formula  space group  case  theory  remark  result
Os (osmium)  P63/mmc  γ-line for a rigid shift of 1/3[-12-10] on the (10-10) plane, 3% out-of-plane compression, with work against the resulting constant stress counted in the energy  LDA on r²SCAN geometries  not checked against measurements  unstable stacking fault energy γ_usf with relaxation only normal to the slip plane 2185 mJ/m²
NbC (niobium monocarbide)  Fm-3m  γ-line for a rigid shift of 1/2[1-10] on the (110) plane  PBEsol on r²SCAN geometries  not checked against measurements  unstable stacking fault energy γ_usf with relaxation only normal to the slip plane 1708 mJ/m²
InSb (indium(III) antimonide)  F-43m  γ-line for a rigid shift of 1/2[1-10] on the (111) plane, shuffle set, normal strain of +3% (positive = tensile), energies as enthalpies at that constant normal stress  r2SCAN  not checked against measurements  unstable stacking fault energy γ_usf with relaxation only normal to the slip plane 740 mJ/m²; u_max/u_slip on the γ-line, with relaxation only perpendicular to the slip plane 0.5; theoretical shear strength from the maximum slope of the γ-surface slip path, with relaxation only perpendicular to the slip plane 5.39 GPa
Si (silicon)  Fd-3m  γ-line for a rigid shift of 1/6[11-2] on the (111) plane, glide set, biaxially compressed by 2% parallel to the slip plane  HSE06 on r²SCAN geometries  not checked against measurements  unstable stacking fault energy γ_usf with relaxation only normal to the slip plane 2064 mJ/m²; generalized stacking fault energy (GSFE) at the end of the slip path, relaxed only normal to the fault plane 26.6 mJ/m²
SiC (silicon carbide)  P63mc  γ-line for a rigid shift of 1/3[2-1-10] on the (0001) plane, 4H polytype, shuffle-set slip, ε_xx = ε_yy = −2% (x, y in the slip plane, tension positive)  r2SCAN  not checked against measurements  unstable stacking fault energy γ_usf with relaxation only normal to the slip plane 4237 mJ/m²; u_max/u_slip on the γ-line, with relaxation only perpendicular to the slip plane 0.5; theoretical shear strength from the maximum slope of the γ-surface slip path, with relaxation only perpendicular to the slip plane 45.28 GPa
Cu (copper)  Fm-3m  γ-line for a rigid shift of 1/6[11-2] on the (111) plane  PBEsol on r²SCAN geometries  not checked against measurements  unstable stacking fault energy γ_usf with relaxation only normal to the slip plane 191 mJ/m²; generalized stacking fault energy (GSFE) at the end of the slip path, relaxed only normal to the fault plane 45.5 mJ/m²
Ag  Fm-3m  slip by 1/2[110] on (001)  LDA on r²SCAN geometries  not checked against measurements  unstable stacking fault energy γ_usf with relaxation only normal to the slip plane 569 mJ/m²
WC  P-6m2  slip by 1/3[2-1-10] on (01-11)  LDA on r²SCAN geometries  not checked against measurements  unstable stacking fault energy γ_usf with in-plane relaxation also allowed 2927 mJ/m²
ZrN (zirconium mononitride)  Fm-3m  γ-line for a rigid shift of 1/2[1-10] on the (110) plane  RPBE on r²SCAN geometries  not checked against measurements  unstable stacking fault energy γ_usf with relaxation only normal to the slip plane 1218 mJ/m²
Zn (zinc)  P63/mmc  γ-line for a rigid shift of 1/3[1-100] on the (0001) plane  PBEsol on r²SCAN geometries  not checked against measurements  unstable stacking fault energy γ_usf with relaxation only normal to the slip plane 152 mJ/m²; generalized stacking fault energy (GSFE) at the end of the slip path, relaxed only normal to the fault plane 127 mJ/m²
AlSb  F-43m  slip by 1/2[1-10] on (111), in the shuffle set, with 2×10²⁰ free holes per cm³  PBEsol on r²SCAN geometries  not checked against measurements  unstable stacking fault energy γ_usf with relaxation only normal to the slip plane 808 mJ/m²
Ni2Si (dinickel silicide)  Pnma  glide by [010] on the (101) slip plane, glide-plane interlayer distance 0.77 Å, b the shortest and c the longest cell axis  LDA on r²SCAN geometries  not checked against measurements  unstable stacking fault energy γ_usf with relaxation only normal to the slip plane 1999 mJ/m²
InN (indium(III) nitride)  P63mc  γ-line for a rigid shift of 1/3[2-1-10] on the (0001) plane, shuffle-type slip plane  LDA on r²SCAN geometries  not checked against measurements  unstable stacking fault energy γ_usf with in-plane relaxation also allowed 1429 mJ/m²
NiAl (nickel monoaluminide)  Pm-3m  glide by [001] on the (100) slip plane  r2SCAN  not checked against measurements  unstable stacking fault energy γ_usf with relaxation only normal to the slip plane 1635 mJ/m²; u_max/u_slip on the γ-line, with relaxation only perpendicular to the slip plane 0.5; theoretical shear strength from the maximum slope of the γ-surface slip path, with relaxation only perpendicular to the slip plane 19.53 GPa
PtGe  Pnma  slip by [100] on (010), between atomic planes 1.86 Å apart, axes b < a < c  r2SCAN  not checked against measurements  unstable stacking fault energy γ_usf with relaxation only normal to the slip plane 1651 mJ/m²; u_max/u_slip on the γ-line, with relaxation only perpendicular to the slip plane 0.38; theoretical shear strength from the maximum slope of the γ-surface slip path, with relaxation only perpendicular to the slip plane 12.41 GPa
GaSb (gallium antimonide)  F-43m  γ-line for a rigid shift of 1/2[1-10] on the (111) plane, on the shuffle plane, slip plane stretched equibiaxially by 2%  PBEsol on r²SCAN geometries  not checked against measurements  unstable stacking fault energy γ_usf with relaxation only normal to the slip plane 903 mJ/m²
CdS (cadmium sulphide)  F-43m  γ-line for a rigid shift of 1/2[110] on the (001) plane, slip between atomic layers separated by 1.47 Å  PBEsol on r²SCAN geometries  not checked against measurements  unstable stacking fault energy γ_usf with relaxation only normal to the slip plane 1193 mJ/m²
GaP  F-43m  slip by 1/2[110] on (001), between atomic planes 1.36 Å apart  r2SCAN  not checked against measurements  unstable stacking fault energy γ_usf with relaxation only normal to the slip plane 2793 mJ/m²; u_max/u_slip on the γ-line, with relaxation only perpendicular to the slip plane 0.5; theoretical shear strength from the maximum slope of the γ-surface slip path, with relaxation only perpendicular to the slip plane 25.81 GPa
WSi2 (tungsten disilicide)  I4/mmm  γ-line for a rigid shift of 1/2[1-11] on the (110) plane, slip between atomic layers 2.20 Å apart, 3% compression along the plane normal, energies as enthalpies at fixed normal stress  LDA on r²SCAN geometries  not checked against measurements  unstable stacking fault energy γ_usf with relaxation only normal to the slip plane 2707 mJ/m²
ZnS (zinc sulphide)  F-43m  γ-line for a rigid shift of 1/2[1-10] on the (111) plane, shuffle plane, n-type with a carrier density of 10×10²⁰ cm⁻³  HSE06 on r²SCAN geometries  not checked against measurements  unstable stacking fault energy γ_usf with in-plane relaxation also allowed 679 mJ/m²
Al3Sc  Pm-3m  slip by 1/2[1-10] on (111), between atomic planes 2.36 Å apart  r2SCAN  not checked against measurements  unstable stacking fault energy γ_usf with in-plane relaxation also allowed 731 mJ/m²; fraction of the full slip at which the generalized stacking fault energy peaks, also relaxed laterally 0.76
Ga2O3 (gallium(III) oxide)  C2/m  glide by [010] on the (100) slip plane, 1.82 Å separation of the atomic planes across the slip cut, lattice constants a > c > b  LDA on r²SCAN geometries  not checked against measurements  unstable stacking fault energy γ_usf with relaxation only normal to the slip plane 1545 mJ/m²
Ti (titanium)  P63/mmc  γ-line for a rigid shift of 1/3[-12-10] on the (10-10) plane, 2% biaxial tensile strain in the plane  RPBE on r²SCAN geometries  not checked against measurements  unstable stacking fault energy γ_usf with relaxation only normal to the slip plane 392 mJ/m²
NiSi2 (nickel disilicide)  Fm-3m  γ-line for a rigid shift of 1/2[1-10] on the (111) plane, interplanar spacing at the slip plane 1.56 Å, 3% tensile strain normal to the slip plane, work against the constant normal stress included  PBEsol on r²SCAN geometries  not checked against measurements  unstable stacking fault energy γ_usf with relaxation only normal to the slip plane 673 mJ/m²
BAs (boron arsenide)  F-43m  γ-line for a rigid shift of 1/2[1-10] on the (111) plane, shuffle set, 2% biaxial compressive strain in the slip plane  PBEsol on r²SCAN geometries  not checked against measurements  unstable stacking fault energy γ_usf with relaxation only normal to the slip plane 2928 mJ/m²
ScN (scandium mononitride)  Fm-3m  γ-line for a rigid shift of 1/2[110] on the (001) plane, slip between atomic layers separated by 2.25 Å  HSE06 on r²SCAN geometries  not checked against measurements  unstable stacking fault energy γ_usf with relaxation only normal to the slip plane 2559 mJ/m²
Ru (ruthenium metal)  Fm-3m  γ-line for a rigid shift of 1/6[11-2] on the (111) plane, on the plane adjacent to an intrinsic stacking fault (twinning path)  PBEsol on r²SCAN geometries  not checked against measurements  unstable stacking fault energy (also relaxed sideways, relative to the perfect crystal) 241 mJ/m²
BeSe (beryllium selenide)  F-43m  γ-line for a rigid shift of 1/2[1-10] on the (110) plane  PBEsol on r²SCAN geometries  not checked against measurements; the true top may lie between two points  unstable stacking fault energy γ_usf with in-plane relaxation also allowed 1232 mJ/m²
InAs  P63mc  slip by 1/3[2-1-10] on (0001), in the shuffle set  LDA on r²SCAN geometries  not checked against measurements  unstable stacking fault energy γ_usf with relaxation only normal to the slip plane 781 mJ/m²
InP (indium(III) phosphide)  F-43m  γ-line for a rigid shift of 1/2[1-10] on the (111) plane, glide set  r2SCAN  not checked against measurements  unstable stacking fault energy γ_usf with relaxation only normal to the slip plane 3247 mJ/m²; u_max/u_slip on the γ-line, with relaxation only perpendicular to the slip plane 0.5; theoretical shear strength from the maximum slope of the γ-surface slip path, with relaxation only perpendicular to the slip plane 29.19 GPa
TiSi2 (titanium disilicide)  Fddd  γ-line for a rigid shift of 1/2[1-10] on the (001) plane, glide-plane interlayer distance 2.13 Å, b the shortest and c the longest cell axis  PBEsol on r²SCAN geometries  not checked against measurements  unstable stacking fault energy γ_usf with in-plane relaxation also allowed 1293 mJ/m²
GaAs  F-43m  slip by 1/2[1-10] on (111), in the shuffle set  HSE06 on r²SCAN geometries  not checked against measurements; the cell has little or no gap  unstable stacking fault energy γ_usf with in-plane relaxation also allowed 1251 mJ/m²